Computed values

[HSE12s] Cu₄Nb₄TaSi₄ [I4/m, No. 87], neutral V_Si, 26 atoms per supercell: density of states within about 0.4 eV of the Fermi level = 0.330 states/eV per atom
[r2SCAN] SnTi₂N [P6₃/mmc, No. 194]: lattice constant a = 3.157 Å, lattice constant c = 13.41 Å, density = 6.558 g/cm³, mean distance to the nearest neighbour = 2.312 Å, shortest distance between two atoms = 2.104 Å
[r2SCAN] LaYbS3 [Cmcm], Ba substituting for La, 1 in 6: lattice constant a = 3.986 Å, lattice constant b = 12.64 Å, lattice constant c = 9.646 Å, mean distance from the doped site to its 8 nearest neighbours = 3.187 Å, change in volume per atom = 1.148 %
[r2SCAN+rVV10] Rh₃Ir [Pm3̄m, No. 221], Au_Rh, sublattice concentration 1/24 (remark: doubtful: it includes the strain energy of another functional's geometry): substitution energy = 0.91 eV